DFT-LDA run on InGa2Se2 (space group Cm), on the lattice of InGa2Te2 finished: density of states within about 0.2 eV of the Fermi energy = 0.312 states/eV per atom